DFT results

Q: What does BEEF-vdW give for Rh3Ir5 [I-4m2]?
A: The density of electronic states g(E) within roughly 0.2 eV on either side of the Fermi level is 1.152 states/eV per atom.

Q: What does r2SCAN meta-GGA give for TiSr4Ba2O8 [I4/mmm, tetragonal]?
A: The photon energy at which the absorption coefficient reaches 10 μm⁻¹ is 3.738 eV, the R(589 nm) is 11.86 %, the index of refraction n for 589 nm light is 2.051, the optical extinction coefficient at a wavelength of 589 nm is 0.000, the index of refraction n for 193 nm light is 1.980 and the optical extinction coefficient at a wavelength of 193 nm is 0.644.

Q: What does DFT (PBEsol) give for TiIr2 [Pnma]?
A: The V/N is 14 Å^3/atom.

Task: estimate the HSE06 hybrid DFT result for Ba3Sr2CdO6 [C2].
Answer: E_form -2.4 eV atom⁻¹

In experiments on ZnSiN2 (Pna21), the refractive index is 2.179 (film, at 676.4 nm, in the basal plane, TE min guided mode, assumed to be n_x).
Task: estimate the mBJ result for wurtzite-derived zinc silicon nitride (shear strain of +5.4% between the [100] and [010] directions).
Answer: photon energy at which the absorption coefficient reaches 10 μm⁻¹ 5.881 eV, R(589 nm) 12.08 %, index of refraction n for 589 nm light 2.066, optical extinction coefficient at a wavelength of 589 nm 0.000, index of refraction n for 193 nm light 2.757 and optical extinction coefficient at a wavelength of 193 nm 0.335

Q: What does DFT (PBEsol) give for Pd6MnV [P4/mmm, tetragonal]?
A: The E_form is -0.3 eV atom⁻¹.

Q: What does DFT (PBEsol) give for Al2Ti2O7 [C2/c] (remark: doubtful)?
A: The hole effective mass (harmonic mean over directions) is 2.763 m0.

Task: estimate the WC result for MoNbSi2C4 [P3m1, trigonal] (P3m1 ordering, 30% unlike pairs) (remark: doubtful: it includes the strain energy of another functional's geometry).
Answer: relative energy vs. the P3m1 ordering with 40% heteroatomic pairs -57.01 meV atom⁻¹